Calculated properties

ωB97X-D3(BJ) predicts that the reactant complex of the gas-phase protolysis RuOF4 + (CH3)3CNH2 → RuO((CH3)3CNH)F3 + HF (singlet) has an entropy at 298 K and 1 bar relative to the separated reactants of -177.4 J/(mol K) and a total Hirshfeld charge on the first reactant's atoms of -0.32 e.